formula; symmetry; case; theory; result
delafossite CuAlO2; R-3m; +1% biaxial strain in the (10-10) plane; DFT (PBEsol); "energy difference ΔE with respect to the unstrained lattice 2.535 meV per atom; mean biaxial stress (tension positive) 4.663 GPa"
TiSb2; P4/nmm; -; HSE06 hybrid DFT; theoretical bandgap energy 0.00 eV
ordered YNi2GeSb0.5As0.5; Amm2; -; DFT (PBEsol); Sb–neighbour distance averaged over the 5 closest atoms 2.524 Å
SrMgIn2; Fm-3m; -; DFT (PBEsol); K0 37 GPa
ScRhAu2; P4/mmm; uniaxial [110] strain of -3%; DFT-LDA; V/N 15.6 Å^3/atom
Ba3Ti2Se6; I4/mmm; -; PBEsol+SOC; maximum absolute m_orb over all atomic sites 0.015 μ_B
CuAsTe; Pnma; -; r²SCAN+rVV10; average DOS within approximately ±0.4 eV of the Fermi level 0.186 states/eV per atom
Li2AcBSe3S; Cm; -; HSE06 hybrid DFT; V/N 20.9 Å^3/atom